At the r2SCAN level, tetragonal AgAuZn5 (P4/mmm, #123) shows an electric field gradient Vzz at Ag of -3.26 ×10²¹ V/m² and an Ag-site field-gradient asymmetry parameter of 0.00.